Calculated properties

crystal	symmetry	case	functional	remark	gallium-69 contact hyperfine constant [MHz]	axial hyperfine coupling constant b of ⁶⁹Ga (with A∥ = a + 2b) [MHz]
wurtzite GaN	P63mc	Mn on Ga's site next to Sc on Ga's site, charge 0, spin 2, about Cs symmetry, nucleus: Ga with 4 N at 1.94 to 1.95 Å, 3.28 Å from the atom with the most spin, mean of 2 alike	DD-PBE0 on HSE06 geometries	the isotropic part lacks core polarization	12.5	0.75